At the PBEsol on HSE06 geometries level, a Ga vacancy with added 3 H (charge 0; 2.5 Å into the amorphous InGa3Zn2O8 from the interface; nearest its centre are H at 1.0 Å, O at 1.2 Å and H at 1.4 Å) in a stack of amorphous HfO₂/amorphous InGa₃Zn₂O₈ heterostructure (remark: atoms' shifts narrowly missed their lab check; one small model of the interface) shows a defect-induced initial-state ΔE_B(In 3d) for one atom at a distance of 3.7 Å from the defect center of 0.08 eV, a defect-induced initial-state ΔE_B(O 1s) for one atom at a distance of 3.7 Å from the defect center of -0.06 eV, a defect-induced initial-state ΔE_B(O 1s) for one atom at a distance of 3.8 Å from the defect center of -0.05 eV, a defect-induced initial-state ΔE_B(Ga 2p) for one atom at a distance of 3.8 Å from the defect center of -0.02 eV, a defect-induced chemical shift of the zinc 2p binding energy (initial state, one atom, lower-valued of 2 environments at 3.8 Å from the defect centre) of -0.39 eV and an initial-state contribution to the defect-induced Zn 2p binding-energy shift ΔE_B of an individual atom 3.8 Å from the defect center (algebraically higher of 2 distinct shifts at that distance) of 0.14 eV.